Crystal  Functional  Remark  Result
gas-phase reaction BiEt → Bi + Et  CCSD(T)//PBE0-D3(BJ)  not checked against measurements  bond dissociation enthalpy at 298 K 149.9 kJ mol⁻¹
the gas-phase reaction In(tBu)Cl2 → InCl2 + tBu  ωB97M-V//PBE0-D3(BJ)  not checked against measurements  bond dissociation enthalpy at 298 K 219.7 kJ mol⁻¹; reaction Gibbs free energy at 298 K and 1 bar 165 kJ mol⁻¹; reaction Gibbs free energy at 500 K and 1 bar 127 kJ mol⁻¹; reaction Gibbs free energy at 700 K and 1 bar 89 kJ mol⁻¹